Compound, Symmetry, Method, Lowest optical phonon at the zone centre (negative if imaginary) [cm⁻¹]
In4BAs4Sb, R3m, PET-MAD-S 1.6 (machine-learned potential), 28.95